Computed values

Task: estimate the r2SCAN+D3(BJ)-ATM result for a sheet of VCdI4.
Answer: largest spin moment on one atom 2.796 μB

Q: What does DFT (LDA) give for a Sc2S2Te(010) slab [Immm] (10.1 Å thick film)?
A: The ionization potential is 5.80 eV.